ZrMoSe4 (Pmmn)
functional: rVV10
enthalpy of formation: -0.79 eV/atom